Computed values

r2SCAN gives Ca2N2Se in P-1 an elastic stiffness constant C11 of 101 GPa, an elastic stiffness constant C12 of 43.5 GPa, an elastic stiffness constant C13 of 36.9 GPa, an elastic stiffness constant C22 of 106 GPa, an elastic stiffness constant C23 of 39.3 GPa and an elastic stiffness constant C33 of 95.2 GPa.
r2SCAN predicts that Au2IrSc4Zn in R-3m has an occupation n_3d per Sc atom of 1.9, an occupied Sc 3d band centre relative to E_F of -2.37 eV, an occupation n_5d per Ir atom of 8.2, an occupied Ir 5d band centre relative to E_F of -2.77 eV, an occupation n_5d per Au atom of 9.6 and an occupied Au 5d band centre relative to E_F of -5.32 eV.
HSE06 gives Ba3MoO9Zr2 in C2/m a size of the largest magnetic moment inside any molybdenum atomic sphere of 1.05 μ_B.
r2SCAN predicts that Zr3RhPt2ZnAl2 in Amm2 has a shear elastic modulus of 53.5 GPa, an E of 145 GPa, a transverse contraction ratio of 0.35, a crystal density of 9.37 g/cm^3, a hydrostatic bulk modulus of 161 GPa and a universal anisotropy index A^U of 1.3.
r²SCAN+rVV10 predicts that C22H30CdCl2N10O6S2 in P-1 has a CBM effective mass of 7.00 mₑ.
r2SCAN predicts that La2Pd3Zn2 in C2/m has a R at λ = 450 nm of 44 %, a R at λ = 550 nm of 48 %, a R at λ = 633 nm of 50 % and a R at λ = 650 nm of 51 %.
r2SCAN predicts that Sc2CuAg in Fm-3m has a color coordinate L* of 65, a CIE a* of 12, a b* coordinate in CIELAB colour space of 2 and a CIELAB chroma C* of 13.
r²SCAN+rVV10 shifted to the HSE06 gap gives Ba2Cl2Se in P-3m1 a refractive index for 589 nm light polarised normal to the c axis of 1.98 and a refractive index for 589 nm light polarised parallel to the c-axis of 1.95.
r²SCAN+rVV10 gives AsI4P3Sr8 in R-3m a zz component of the As electric-field-gradient tensor in its principal axis system of 3.61 ×10²¹ V/m², an electric field gradient asymmetry η at the arsenic nucleus of 0.00, a magnitude of the As quadrupole coupling constant of 27.2 MHz, an As NQR frequency ν_NQR (highest line) of 13.6 MHz, a zz component of the P electric-field-gradient tensor in its principal axis system of 1.50 ×10²¹ V/m² and an electric field gradient asymmetry η at the phosphorus nucleus of 0.20.
r2SCAN predicts that Au3Pd2Ti2 in C2/m has a real part of the relative permittivity at 633 nm of 6.2 and an imaginary part of the dielectric constant at a wavelength of 633 nm of 28.
r2SCAN predicts that Fe7Ir in Im-3m has an Ir magnetic moment of 0.73 μ_B.
r2SCAN predicts that PdPt2Sb in P4/mmm has a shear elastic modulus of 18.4 GPa, an E of 53.5 GPa, a transverse contraction ratio of 0.45, a crystal density of 15.6 g/cm^3, a hydrostatic bulk modulus of 191 GPa and a universal anisotropy index A^U of 5.2.
r2SCAN gives InRhTm in P-62m (remark: metallic, and in good metals electrons carry most of the heat) a bulk-to-shear modulus ratio of 3.50, a P-wave velocity V_P of 3.84 km/s, a transverse wave speed c_T of 1.75 km/s, an average sound velocity of 1.97 km/s, a Debye temp. of 215 K and an amorphous limit of the lattice thermal conductivity of 0.55 W/(m K).
r²SCAN + SOC predicts that AcBr6MnRb in P-31c has a magnetocrystalline anisotropy constant of -0.015 MJ/m³ and an E_MCA of -0.031 meV per magnetic atom.
r2SCAN gives CoPd2Ti in P4/mmm a ρλ figure of merit along the worst transport axis of 25.6 ×10⁻¹⁶ Ω m² and a current spin polarisation P of -23 %.
r2SCAN gives BrEu2Ni2 in P-6m2 an enthalpy of formation of -0.83 eV atom⁻¹.
r2SCAN gives KO14P4Ru2 in P-1 a V/N of 12.5 Å³ per atom.
r2SCAN predicts that ScPd2Cd in Fm-3m has an enthalpy of formation of -0.75 eV atom⁻¹.
r2SCAN predicts that Ag2BaGeSn in P4/nmm has a 5d-projected local density of states at the Fermi level per eV per barium atom of 0.44, a 4d-projected local density of states at the Fermi level per eV per silver atom of 0.096, a 5s-projected local density of states at the Fermi level per eV per tin atom of 0.085, a 5p-projected local density of states at the Fermi level per eV per tin atom of 0.48, a 4s-projected local density of states at the Fermi level per eV per germanium atom of 0.033 and a 4p-projected local density of states at the Fermi level per eV per germanium atom of 0.80.
r2SCAN predicts that CmVS3 in Pnma has an enthalpy of formation of -1.73 eV atom⁻¹.
r²SCAN+rVV10 predicts that Rb3Se3Ti in C2/m has a Ti–Se nearest-neighbor distance of 2.43 Å and a Rb–Se nearest-neighbor distance of 3.27 Å.
r2SCAN gives CaP2Pd3 in C2/m a real part of the relative permittivity at 633 nm of -6.2 and an imaginary part of the dielectric constant at a wavelength of 633 nm of 9.9.
r²SCAN+rVV10 gives CsSe3TiTl in C2/m an electron effective mass along b of 2.3 mₑ, an electron m* at 16° relative to the a axis of 16 mₑ and an electron m* at 16° relative to the a–b plane normal of 42 mₑ.
r2SCAN predicts that AgBi3O6 in P21/c has an effective mass of holes at 3° to the ab-plane normal of 2.7 mₑ, a m_h* along b of 6.6 mₑ and a hole mass 3° off the a-axis of 7.4 mₑ.
r2SCAN gives MgHf2Pt9 in P4/mmm an unscreened Drude ħω_p of 3.78 eV, a minimum Drude plasma frequency over polarization directions of 3.64 eV, an α_s (opaque sample) of 44 %, a luminous transmittance T_lum for a 10 nm thin film of 11 %, a width of the energy range where the principal components of Re ε differ in sign of 0.00 eV and an interband ε_2 averaged over 800–2500 nm of 21.
r2SCAN predicts that Hf3MgPd12 in P4/mmm has a real part of the relative permittivity at 633 nm of 27 and an imaginary part of the dielectric constant at a wavelength of 633 nm of 30.
HSE06 gives Cu2MgSe2 in R-3m a calculated band gap E_g of 1.39 eV.
r2SCAN gives ScHfNb in P4/nmm a Sc magnetic moment of -0.08 μ_B and a Hf magnetic moment of 0.19 μ_B.
r²SCAN+rVV10 predicts that CdCl3H3O in Pnma has a hole eff. mass (a direction) of 1.6 mₑ and a m_h* along b of 2.0 mₑ.
r²SCAN+rVV10 predicts that Al2Se4Sr in Cccm has an E_above_hull of 0.0 meV per atom, an E_coh per atom of 4.36 eV atom⁻¹ and a crystal density of 4.09 g/cm^3.
r2SCAN gives Cu2GaY3 in P-3m1 an unscreened Drude ħω_p of 2.70 eV, a minimum Drude plasma frequency over polarization directions of 2.58 eV, a lowest plasmon energy of 12.63 eV, an α_s (opaque sample) of 46 %, a luminous transmittance T_lum for a 10 nm thin film of 33 % and a width of the energy range where the principal components of Re ε differ in sign of 0.00 eV.
r²SCAN+rVV10 gives La4SbSeS2 in P2/m a shear elastic modulus of 40.9 GPa, an E of 104 GPa, a transverse contraction ratio of 0.27, a crystal density of 6.02 g/cm^3, a hydrostatic bulk modulus of 74.9 GPa and a universal anisotropy index A^U of 1.9.